Relaxed structures from a DFT study of cyclo[CH2CH2CHCHCH] adsorbed on Ir(100)

They can include metastable forms and reference structures, such as a clean host or a free molecule. Learned potentials proposed many of the starting structures, and made any amorphous part.

A slab (C5H7Ir80), relaxed in rev-vdW-DF2 with the first 48 atoms held:
92
Lattice="10.9144 0 0 0 10.9144 0 0 0 25" pbc="T T F"
Ir 0 0 6
Ir 2.729 0 6
Ir 5.457 0 6
Ir 8.186 0 6
Ir 0 2.729 6
Ir 2.729 2.729 6
Ir 5.457 2.729 6
Ir 8.186 2.729 6
Ir 0 5.457 6
Ir 2.729 5.457 6
Ir 5.457 5.457 6
Ir 8.186 5.457 6
Ir 0 8.186 6
Ir 2.729 8.186 6
Ir 5.457 8.186 6
Ir 8.186 8.186 6
Ir 1.364 1.364 7.929
Ir 4.093 1.364 7.929
Ir 6.822 1.364 7.929
Ir 9.55 1.364 7.929
Ir 1.364 4.093 7.929
Ir 4.093 4.093 7.929
Ir 6.822 4.093 7.929
Ir 9.55 4.093 7.929
Ir 1.364 6.822 7.929
Ir 4.093 6.822 7.929
Ir 6.822 6.822 7.929
Ir 9.55 6.822 7.929
Ir 1.364 9.55 7.929
Ir 4.093 9.55 7.929
Ir 6.822 9.55 7.929
Ir 9.55 9.55 7.929
Ir 0 0 9.859
Ir 2.729 0 9.859
Ir 5.457 0 9.859
Ir 8.186 0 9.859
Ir 0 2.729 9.859
Ir 2.729 2.729 9.859
Ir 5.457 2.729 9.859
Ir 8.186 2.729 9.859
Ir 0 5.457 9.859
Ir 2.729 5.457 9.859
Ir 5.457 5.457 9.859
Ir 8.186 5.457 9.859
Ir 0 8.186 9.859
Ir 2.729 8.186 9.859
Ir 5.457 8.186 9.859
Ir 8.186 8.186 9.859
Ir 1.361 1.365 11.814
Ir 4.091 1.362 11.827
Ir 6.829 1.362 11.818
Ir 9.54 1.366 11.836
Ir 1.362 4.095 11.817
Ir 4.088 4.097 11.825
Ir 6.821 4.096 11.827
Ir 9.547 4.087 11.833
Ir 1.366 6.822 11.815
Ir 4.088 6.824 11.815
Ir 6.819 6.824 11.812
Ir 9.558 6.817 11.81
Ir 1.37 9.547 11.814
Ir 4.096 9.556 11.833
Ir 6.811 9.553 11.826
Ir 9.549 9.551 11.812
Ir 2.72 0.001 13.644
Ir 0.007 2.728 13.649
Ir 2.711 2.73 13.639
Ir 0.002 5.458 13.64
Ir 2.727 5.458 13.639
Ir 5.454 5.477 13.637
Ir 8.187 5.471 13.635
Ir 0 8.186 13.639
Ir 2.73 8.186 13.64
Ir 5.46 8.18 13.646
Ir 8.19 8.163 13.626
Ir 0.018 10.909 13.633
Ir 5.483 0.023 13.718
Ir 5.466 2.721 13.655
Ir 8.167 2.733 13.714
Ir 8.222 10.88 13.658
H 7.977 10.517 15.489
C 6.024 2.206 15.636
C 5.958 0.7 15.719
C 7.468 2.606 15.763
H 7.618 3.623 16.147
C 7.327 0.242 16.225
H 5.292 2.756 16.249
H 5.107 0.315 16.299
H 9.193 1.401 16.492
C 8.106 1.505 16.611
H 7.247 10.395 17.018
H 7.905 1.742 17.675

A slab (C5H7Ir80), relaxed in rev-vdW-DF2 with the first 48 atoms held:
92
Lattice="10.9144 0 0 0 10.9144 0 0 0 25" pbc="T T F"
Ir 0 0 6
Ir 2.729 0 6
Ir 5.457 0 6
Ir 8.186 0 6
Ir 0 2.729 6
Ir 2.729 2.729 6
Ir 5.457 2.729 6
Ir 8.186 2.729 6
Ir 0 5.457 6
Ir 2.729 5.457 6
Ir 5.457 5.457 6
Ir 8.186 5.457 6
Ir 0 8.186 6
Ir 2.729 8.186 6
Ir 5.457 8.186 6
Ir 8.186 8.186 6
Ir 1.364 1.364 7.929
Ir 4.093 1.364 7.929
Ir 6.822 1.364 7.929
Ir 9.55 1.364 7.929
Ir 1.364 4.093 7.929
Ir 4.093 4.093 7.929
Ir 6.822 4.093 7.929
Ir 9.55 4.093 7.929
Ir 1.364 6.822 7.929
Ir 4.093 6.822 7.929
Ir 6.822 6.822 7.929
Ir 9.55 6.822 7.929
Ir 1.364 9.55 7.929
Ir 4.093 9.55 7.929
Ir 6.822 9.55 7.929
Ir 9.55 9.55 7.929
Ir 0 0 9.859
Ir 2.729 0 9.859
Ir 5.457 0 9.859
Ir 8.186 0 9.859
Ir 0 2.729 9.859
Ir 2.729 2.729 9.859
Ir 5.457 2.729 9.859
Ir 8.186 2.729 9.859
Ir 0 5.457 9.859
Ir 2.729 5.457 9.859
Ir 5.457 5.457 9.859
Ir 8.186 5.457 9.859
Ir 0 8.186 9.859
Ir 2.729 8.186 9.859
Ir 5.457 8.186 9.859
Ir 8.186 8.186 9.859
Ir 1.365 1.365 11.806
Ir 9.548 1.364 11.809
Ir 1.364 4.1 11.807
Ir 4.094 4.091 11.826
Ir 6.811 4.084 11.834
Ir 9.55 4.097 11.808
Ir 1.363 6.822 11.813
Ir 4.093 6.822 11.816
Ir 6.822 6.822 11.813
Ir 9.556 6.821 11.81
Ir 1.368 9.545 11.81
Ir 9.549 9.546 11.808
Ir 4.101 9.558 11.831
Ir 6.809 9.563 11.837
Ir 4.101 1.365 11.856
Ir 6.815 1.361 11.85
Ir 0.005 0 13.63
Ir 0.004 2.729 13.631
Ir 2.697 2.744 13.627
Ir 8.22 2.747 13.636
Ir 0 5.458 13.636
Ir 2.726 5.461 13.638
Ir 5.457 5.47 13.64
Ir 8.191 5.465 13.635
Ir 0.001 8.186 13.637
Ir 2.726 8.181 13.639
Ir 5.46 8.164 13.638
Ir 8.193 8.176 13.635
Ir 2.692 10.901 13.629
Ir 8.226 10.897 13.64
Ir 5.474 2.748 13.723
Ir 5.474 10.877 13.777
H 7.947 0.204 15.842
C 4.85 1.135 15.764
C 5.561 2.413 15.836
C 5.738 0.021 15.93
H 3.765 1.069 15.868
H 7.78 2.585 15.892
H 5.015 3.253 16.279
H 5.358 9.988 16.319
C 7.067 0.555 16.446
C 6.936 2.096 16.439
H 7.258 0.165 17.46
H 6.987 2.502 17.463

A slab (C5H7Ir80), relaxed in rev-vdW-DF2 with the first 48 atoms held:
92
Lattice="10.9144 0 0 0 10.9144 0 0 0 25" pbc="T T F"
Ir 0 0 6
Ir 2.729 0 6
Ir 5.457 0 6
Ir 8.186 0 6
Ir 0 2.729 6
Ir 2.729 2.729 6
Ir 5.457 2.729 6
Ir 8.186 2.729 6
Ir 0 5.457 6
Ir 2.729 5.457 6
Ir 5.457 5.457 6
Ir 8.186 5.457 6
Ir 0 8.186 6
Ir 2.729 8.186 6
Ir 5.457 8.186 6
Ir 8.186 8.186 6
Ir 1.364 1.364 7.929
Ir 4.093 1.364 7.929
Ir 6.822 1.364 7.929
Ir 9.55 1.364 7.929
Ir 1.364 4.093 7.929
Ir 4.093 4.093 7.929
Ir 6.822 4.093 7.929
Ir 9.55 4.093 7.929
Ir 1.364 6.822 7.929
Ir 4.093 6.822 7.929
Ir 6.822 6.822 7.929
Ir 9.55 6.822 7.929
Ir 1.364 9.55 7.929
Ir 4.093 9.55 7.929
Ir 6.822 9.55 7.929
Ir 9.55 9.55 7.929
Ir 0 0 9.859
Ir 2.729 0 9.859
Ir 5.457 0 9.859
Ir 8.186 0 9.859
Ir 0 2.729 9.859
Ir 2.729 2.729 9.859
Ir 5.457 2.729 9.859
Ir 8.186 2.729 9.859
Ir 0 5.457 9.859
Ir 2.729 5.457 9.859
Ir 5.457 5.457 9.859
Ir 8.186 5.457 9.859
Ir 0 8.186 9.859
Ir 2.729 8.186 9.859
Ir 5.457 8.186 9.859
Ir 8.186 8.186 9.859
Ir 1.367 1.362 11.826
Ir 4.087 1.367 11.833
Ir 6.818 1.359 11.815
Ir 9.546 1.359 11.824
Ir 1.366 4.1 11.818
Ir 4.09 4.082 11.826
Ir 6.819 4.09 11.813
Ir 9.547 4.093 11.826
Ir 1.362 6.811 11.837
Ir 4.092 6.82 11.812
Ir 6.826 6.829 11.81
Ir 9.556 6.818 11.833
Ir 1.364 9.546 11.814
Ir 9.548 9.548 11.817
Ir 4.096 9.555 11.814
Ir 6.821 9.551 11.815
Ir 5.456 0.001 13.64
Ir 5.463 2.731 13.647
Ir 8.166 2.725 13.637
Ir 5.479 5.461 13.626
Ir 8.171 5.458 13.635
Ir 0 8.193 13.649
Ir 2.734 8.204 13.633
Ir 5.457 8.186 13.639
Ir 8.184 8.187 13.64
Ir 2.728 10.906 13.643
Ir 8.184 10.913 13.639
Ir 10.913 10.897 13.639
Ir 0.007 2.736 13.652
Ir 2.705 2.754 13.719
Ir 10.909 5.436 13.715
Ir 2.763 5.494 13.657
H 3.109 5.247 15.494
C 0.518 3.283 15.635
C 2.024 3.222 15.72
C 0.113 4.726 15.763
H 10.008 4.872 16.142
H 10.883 2.549 16.246
C 2.476 4.593 16.23
H 2.411 2.372 16.298
H 1.309 6.453 16.504
C 1.209 5.365 16.617
H 3.237 4.514 17.023
H 0.97 5.157 17.678

A slab (C5H7Ir80), relaxed in rev-vdW-DF2 with the first 48 atoms held:
92
Lattice="10.9144 0 0 0 10.9144 0 0 0 25" pbc="T T F"
Ir 0 0 6
Ir 2.729 0 6
Ir 5.457 0 6
Ir 8.186 0 6
Ir 0 2.729 6
Ir 2.729 2.729 6
Ir 5.457 2.729 6
Ir 8.186 2.729 6
Ir 0 5.457 6
Ir 2.729 5.457 6
Ir 5.457 5.457 6
Ir 8.186 5.457 6
Ir 0 8.186 6
Ir 2.729 8.186 6
Ir 5.457 8.186 6
Ir 8.186 8.186 6
Ir 1.364 1.364 7.929
Ir 4.093 1.364 7.929
Ir 6.822 1.364 7.929
Ir 9.55 1.364 7.929
Ir 1.364 4.093 7.929
Ir 4.093 4.093 7.929
Ir 6.822 4.093 7.929
Ir 9.55 4.093 7.929
Ir 1.364 6.822 7.929
Ir 4.093 6.822 7.929
Ir 6.822 6.822 7.929
Ir 9.55 6.822 7.929
Ir 1.364 9.55 7.929
Ir 4.093 9.55 7.929
Ir 6.822 9.55 7.929
Ir 9.55 9.55 7.929
Ir 0 0 9.859
Ir 2.729 0 9.859
Ir 5.457 0 9.859
Ir 8.186 0 9.859
Ir 0 2.729 9.859
Ir 2.729 2.729 9.859
Ir 5.457 2.729 9.859
Ir 8.186 2.729 9.859
Ir 0 5.457 9.859
Ir 2.729 5.457 9.859
Ir 5.457 5.457 9.859
Ir 8.186 5.457 9.859
Ir 0 8.186 9.859
Ir 2.729 8.186 9.859
Ir 5.457 8.186 9.859
Ir 8.186 8.186 9.859
Ir 1.364 1.365 11.816
Ir 4.095 1.366 11.826
Ir 9.543 1.371 11.83
Ir 1.364 4.094 11.813
Ir 4.103 4.082 11.835
Ir 9.537 4.08 11.837
Ir 1.364 6.827 11.81
Ir 4.089 6.822 11.808
Ir 6.822 6.82 11.809
Ir 9.555 6.82 11.808
Ir 1.364 9.549 11.813
Ir 4.085 9.55 11.807
Ir 6.821 9.551 11.805
Ir 9.555 9.553 11.809
Ir 6.821 1.373 11.857
Ir 6.825 4.087 11.851
Ir 0.021 2.731 13.638
Ir 2.715 2.728 13.639
Ir 0.01 5.464 13.635
Ir 2.721 5.462 13.635
Ir 5.439 5.493 13.636
Ir 8.203 5.498 13.639
Ir -0.001 8.186 13.637
Ir 2.728 8.186 13.636
Ir 5.457 8.19 13.631
Ir 8.185 8.191 13.63
Ir 0.004 10.912 13.639
Ir 2.724 10.912 13.638
Ir 5.441 10.882 13.627
Ir 8.199 10.878 13.629
Ir 5.436 2.747 13.726
Ir 8.223 2.747 13.774
C 7.024 2.124 15.764
C 5.756 2.848 15.84
H 7.992 5.212 15.846
H 7.08 1.038 15.863
C 8.149 3.001 15.925
H 5.609 5.069 15.884
H 4.909 2.312 16.283
H 9.09 2.608 16.317
C 6.087 4.222 16.437
C 7.63 4.334 16.447
H 5.679 4.285 17.46
H 8.021 4.516 17.462
